First-principles data

Calculations on Ruddlesden–Popper Sr3Ti2O7 (+1.6% biaxial strain parallel to (001)) with DFT (r2SCAN) (remark: without LO-TO splitting) yield a highest zone-center phonon frequency of 705 cm-1.

With r2SCAN+rVV10, we obtain for TiSn3S3Se5 (P3m1) (remark: without LO-TO splitting) a highest zone-center phonon frequency of 336 cm-1.

With hybrid DFT (HSE06), we obtain for Ba2Zn2SiGe (P-6m2) (remark: without LO-TO splitting) a highest zone-center phonon frequency of 253 cm-1.

With PET-MAD-S 1.6 (machine-learned potential), we obtain for In2Ga2Sb3As (P3m1) (-1.5% biaxial strain parallel to (0001)) (remark: without LO-TO splitting) a highest zone-center phonon frequency of 225 cm-1.